{"formula": "RhRu5 (100)", "sg": "C2/m", "case": "thickness t = 4.7 Å", "xc": "LDA", "electronic DOS in a window of about ±0.2 eV centered on the Fermi energy [states/eV per atom]": 1.218}
{"formula": "ZrHf3Mg3 (0001)", "sg": "P63/m", "case": "thickness t = 7.4 Å", "xc": "r2SCAN+SOC", "electronic DOS in a window of about ±0.2 eV centered on the Fermi energy [states/eV per atom]": 0.951}